Calculated properties

triclinic BeCuGaSe$_{3}$ (space group P1) (Cm ordered phase, 71% dissimilar pairs) was studied in M08-HX, where its calculated energy gap equals 4.6 eV.
trigonal In$_{2}$CuGeO$_{5}$ (space group P3m1) (in the Sc$_{2}$CuGeO$_{5}$ lattice) was studied in PBEsol+DMFT, where its calculated energy gap equals 0.0 eV.
Within r²SCAN, VSiO2 (space group R-3m) is found to have a calculated energy gap of 0.0 eV.
Within LDA, monoclinic La$_{4}$H$_{11}$F (space group Cm) is found to have a calculated energy gap of 0.3 eV.
Within HSE, monoclinic Cu$_{3}$AsS$_{3}$Se (space group Cm) ((010) in-plane biaxial strain of -2.25%) (remark: doubtful) is found to have a calculated energy gap of 0.5 eV.
rhombohedral Ta$_{7}$Ag$_{6}$ (space group R-3m) was studied in N12, where its calculated energy gap equals 0.0 eV.
Within HSEsol+SOC, monoclinic dibarium trisilicate (space group P2$_{1}$) is found to have a calculated energy gap of 6.2 eV.
Ta3MnO8 (space group Cm) was studied in HISS (remark: not the ground state), where its calculated energy gap equals 0.0 eV.
Within rMGGAC, HfZrVS6 (space group P312) (remark: doubtful: so small a gap may close between the k-points) is found to have a calculated energy gap of 0.1 eV.
Within HSE, Ta3Ti3WIr5 (space group Cmm2) is found to have a calculated energy gap of 0.0 eV.
trigonal Sr$_{2}$CdH$_{6}$ (space group P-3m1) (in the Sr$_{2}$MgH$_{6}$ lattice) was studied in M06-SX, where its calculated energy gap equals 2.5 eV.
VPtSe₃Te (space group Cm, #8) (under biaxial strain of +3% in the (100) plane, other dimensions fixed) was studied in r2SCAN+D3(BJ), where its calculated energy gap equals 0.0 eV.